baddeleyite-type HfO2, Ru in an interstitial position, charge +1, spin 1/2, about Ci symmetry, nucleus: Hf with 7 O at 2.03 to 2.28 Å, 3.3 Å from the atom with the most spin, mean of 2 alike
functional: r²SCAN on HSE06 geometries
remark: hardly checked against measurements for such a metal; the isotropic part lacks core polarization
A_iso(¹⁷⁷Hf): -1.16 MHz
dipolar ¹⁷⁷Hf hyperfine coupling constant T (A∥ = a_iso + 2T): -0.10 MHz